Computed values

According to r²SCAN + Boltzmann transport with a constant mean free path, Pt2B [P63/mmc, #194] (at the r2SCAN equilibrium geometry) (remark: this method missed its lab check; the lattice has imaginary phonons at 295 K in one or more functionals) has an ordinary R_H at 295 K (H ∥ a, low-field limit, negative if electron-like) of 1.33 ×10⁻¹⁰ m³/C, a low-field ordinary R_H (295 K, H ∥ c) of 0.758 ×10⁻¹⁰ m³/C and an orientationally averaged weak-field ordinary Hall coefficient at 295 K of 1.14 ×10⁻¹⁰ m³/C.
According to B2GP-PLYP-D3(BJ)//ωB97X-D3(BJ), the process e⁻ + GeO(OH)2 → GeO(OH)⁻ + OH (DEA, gas phase) (remark: not checked against measurements) has a thermochemical threshold at 0 K of 0.93 eV.
At the transition-state theory on ωB97M-V//PBE0-D3(BJ) level, the gas-phase reaction S(OiPr)2 → S(OH)(OiPr) + propene (remark: not checked against measurements) shows a base-10 logarithm of the high-pressure limiting rate constant (in s⁻¹) at 200 °C of -12.1, a base-10 logarithm of the high-pressure limiting rate constant (in s⁻¹) at 300 °C of -7.5 and a base-10 logarithm of the high-pressure limiting rate constant (in s⁻¹) at 400 °C of -4.3.
According to r²SCAN+rVV10, a Hf atom (in C4H15HfN2O3Si; bonded to 3 O and N, and to 2 O of the surface) of the adsorbed product of the step Hf-O-H* + SiH(NMe2)3 → Hf-O-SiH(NMe2)2* + HNMe2 (earlier: HfCl4 binds at O-H and loses Cl as HCl, then H2O replaces the grafted group's Cl with OH, releasing HCl (three times)) on α-cristobalite SiO2(101) surface with 4.9 single silanol groups per nm² (adsorption density 0.61 nm⁻²) (remark: the product may have lower forms) has a shortest Hf–O bond length of 1.93 angstrom, a maximum bond distance r_max(Hf–O) of 2.06 angstrom, a bonded Hf–N distance of 2.48 angstrom, a shortest adsorbate–surface Hf–O distance of 1.96 angstrom, a longest Hf–O(surf) bond length of 2.39 angstrom and a z − z(top heavy atom of the adsorbate-free surface) of 1.3 angstrom.
At the ωB97X-D3(BJ) level, gaseous Ca(OH) (name: hydroxocalcium) shows a harmonic normal-mode frequency no. 1 of 4 counted from the lowest of 380 cm^-1, a harmonic normal-mode frequency no. 2 of 4 counted from the lowest of 389 cm^-1, a harmonic normal-mode frequency no. 3 of 4 counted from the lowest of 632 cm^-1 and a harmonic normal-mode frequency no. 4 of 4 counted from the lowest of 4007 cm^-1.
At the B2GP-PLYP-D3(BJ)//ωB97X-D3(BJ) level, the gas-phase DI channel e⁻ + OsOCl → 2e⁻ + OsO⁺ + Cl (remark: not checked against measurements; a ground state's spin is unsure) shows a thermochemical threshold at 0 K of 13.60 eV.
At the r²SCAN+rVV10 level, a free-standing (211) film of 5 cation layers cut from antipolar orthorhombic (Pbca) ZrO2 (indexed on a 10.1 × 5.3 × 5.1 Å cell, with 8 H2O taken up on each face per 91 Å² cell) (remark: this method missed its lab check) shows a γ_surf (mean of both faces, relative to the crystal and free H2O at 0 K) of -0.28 J m⁻² and an energy of adsorption on the initially bare film, per H2O (negative when energetically favoured) of -1.252 eV.
At the r²SCAN+rVV10 on rescaled PBEsol geometries level, the (5 -1 1) face of AlRu [Pm-3m, #221] (unreconstructed, vicinal to Al-ended (100), lowest-energy edge termination in PBEsol at midway chemical potentials, whose least coordinated atom is Al with 6 neighbours, stoichiometric) (remark: not checked against measurements) shows a γ_surf (chemical potentials midway between the pure elements' limits) of 1.98 J m⁻².
At the RPBE on r²SCAN+rVV10 geometries level, single Cd atom on unsupported graphene with a six-carbon hole (one ring) functionalized with H, one per rim atom on all 6 rim atoms (remark: the same calculation in r2SCAN+rVV10 missed its lab check) shows a −ΔE_ads at the most stable site, relative to the free atom of -0.14 eV, an energy of the transition state for crossing the sheet, with the free atom as zero of 2.85 eV, a ΔE at the most stable site, relative to an adatom on the defect-free sheet of 0.02 eV and a transition-state energy for passing through the sheet, relative to an adatom on the pristine sheet of 2.73 eV.
At the rev-vdW-DF2 level, the reaction Al(CH3)(Cp)* → Al(CH3)* + (Cp)* on Al/Sc-terminated Al3Sc(111) shows an Al–C distance in the transition state, breaking bond of 2.33 angstrom, a magnitude of the imaginary frequency at the transition state in the rigid-slab approximation of 41 cm^-1, a net charge on the adsorbate at the saddle point (Bader partitioning) of -0.35 e and a ZPE correction to E_a,fwd of 0.00 eV.
According to LAK on r²SCAN geometries, an In atom (neighbours O at 2.08, 2.12, 2.18 and 2.31 Å; H at 1.80 Å; nearest metal In at 3.17 Å; 1.8 Å from the defect) at an O vacancy holding one H (charge -1; as H on metal; the missing O was bonded to 4 In; nearest metals In at 2.2 Å, In at 2.4 Å, In at 2.5 Å, In at 2.6 Å and In at 2.6 Å) in amorphous multicomponent oxide with In, Ga and Zn cations in a mole ratio of 10:1:1 (remark: such values missed their lab check, which had only other elements; a learned potential made the glass; it may ionize in a larger cell; metals trap two of the electrons, and in HSE06 such forms are almost never as stable as charge +1) has a nuclear quadrupole interaction constant C_Q(¹¹⁵In) of -217 MHz and an electric field gradient asymmetry parameter of 0.17.
At the ωB97M-V//ωB97X-D3(BJ) level, gaseous C7H7 (SMILES Cc1[c]cccc1) (remark: not checked against measurements) shows an electron affinity (adiabatic) of 1.14 eV.
At the DFT (PBEsol) level, P21/c Hf0.5Zr0.5O2 with 18.8% of the cations replaced by Er, charge-balanced by O vacancies at 4.69% site concentration (relaxed lattice parameters and positions (zero stress), one Hf13Zr13Er6O61 SQS, no configurational averaging) shows a one third of the trace of the static dielectric tensor at fixed strain of 18.3, a smallest eigenvalue of the static ε_r tensor at zero strain change of 16.2, an intermediate principal static dielectric constant (strain-clamped) of 18.8 and a largest principal static dielectric constant at fixed strain of 20.0.
According to scalar-relativistic Hartree-Fock, the isolated neutral B–Ir diatomic system (lowest state found, referenced to the free atoms) (remark: not checked against measurements; lacks spin-orbit coupling, which matters here) has an energy relative to the separated atoms at R = 1.3 Å of 5.452 eV, an energy relative to the separated atoms at R = 1.4 Å of 1.741 eV and an energy relative to the separated atoms at R = 1.5 Å of -0.418 eV.
According to B2GP-PLYP-D3(BJ)//ωB97X-D3(BJ), the gas-phase dissociative ionization e⁻ + GeCl2(SMe2) → GeCl2⁺ + Me2S + 2 e⁻ (remark: not checked against measurements) has a thermochemical threshold at 0 K of 10.96 eV.
At the DFT (PBEsol) level, a supported Ru_6 cluster on bare TiC(100) (lowest-energy isomer identified, without surface reaction) (remark: the same calculation in r2SCAN+rVV10 missed its lab check; rests on an intact structure that is metastable against reacting with the surface) shows an E_3 + E_3 − E_N (adsorbed clusters, N the total number of atoms) of 4.28 eV.
According to harmonic transition-state theory on optB88-vdW//rev-vdW-DF2, the reaction SiH2F2* → SiH2F* + F* on Si-terminated PtSi(011) (axes b < a < c) (remark: the same calculation in rev-vdW-DF2 missed its lab check on barriers) has a log10 k_fwd (s⁻¹) at 200 °C of 3.9, a log10 k_fwd (s⁻¹) at 300 °C of 5.2, a log10 k_fwd (s⁻¹) at 400 °C of 6.1, a log10 k_b (s⁻¹ per site, unit coverages) at 300 °C of -3.0 and a log10 γ at 300 °C, γ = reaction probability per gas-surface collision of -7.4.
At the HSE06-D3(BJ)//r²SCAN+rVV10 level, the reaction Hf* + 4 F* + Sn(acac)2(g) → HfF3(acac)(g) + SnF(acac)(g) at the added Hf atom (originally bonded to 6 F) on HfF4(100) with one added HfF4 unit (surface area of 1.52 nm² per cell) (remark: r2SCAN+rVV10 missed its lab check on which materials etch) shows an overall ΔE per removed atom of 1.17 eV.
According to r2SCAN meta-GGA, Al [Fm-3m, #225] (sheared along [1-10] on (110), cell otherwise free to relax) has a d(Al–Al) (most elongated Al–Al bond, shear strain γ = 17.5%) of 2.976 angstrom.
At the RPBE on r²SCAN geometries level, Si_Ru at the (0001) I1 stacking fault in Ru [P63/mmc, #194] (remark: not checked against measurements) shows a segregation energy at the site closest to the fault plane (negative = bound) of -0.190 eV and a segregation energy at the lowest-energy site near the fault (negative = bound) of -0.189 eV.
At the scalar-relativistic CCSD(T) level, an isolated pair of neutral B and K atoms (lowest electronic state found, relative to the separate atoms) (remark: not checked against measurements) shows an energy relative to the separated atoms at R = 0.7 Å of 116.7 eV, an energy relative to the separated atoms at R = 0.8 Å of 73.63 eV, an energy relative to the separated atoms at R = 0.9 Å of 46.26 eV, an energy relative to the separated atoms at R = 1 Å of 29.47 eV, an energy relative to the separated atoms at R = 1.1 Å of 19.30 eV and an energy relative to the separated atoms at R = 1.2 Å of 13.10 eV.
According to DFT (PBEsol), rutile TiO2 with 2 Ti replaced by Al and 1 oxygen vacancy in a supercell of 8 formula units ((101) film held at 50% of the full epitaxial strain for a MoO2 substrate, most favorable configuration found, space group P1, ideal rutile coordinate system) (remark: not checked against measurements; the cell is polar, so this may be a frozen ferroelectric's response; undoped rutile TiO2 comes out much too soft; includes local shifts around the defects) has an ionic polarization P_ion (nominal charges) of 17.1 μC cm⁻².
According to DFT-LDA, Sr-doped wurtzite ZnO with Sr on 25% of cation sites (fully relaxed, one Zn36Sr12O48 SQS, uniform switching through the layered hexagonal (P6_3/mmc) structure) (remark: the same calculation in r2SCAN+rVV10 missed its lab check; real films switch at far lower fields) has an intrinsic coercive field for forward switching, from the steepest slope of the energy path of 21.1 MV/cm and an intrinsic coercive field for backward switching, from the steepest slope of the energy path of 20.5 MV/cm.
According to ωB97M-V/SMD//B3LYP-D4, the first transition state in the aqueous cleavage of the Si-As bond of Si(OH)3-AsH2 (a cluster model of arsenic-doped silicon) by F⁻ (3 further explicit waters, etchant at 1 mol/L, associative path; at this point: Si-F forms) has a Wiberg bond index of the Si–As bond to the leaving group of 0.86, an IAO-derived charge of the silicon center of 1.61 e, an IAO partial charge of the leaving arsenic atom of -0.17 e and a Wiberg index for the partially formed Si-F bond of 0.21.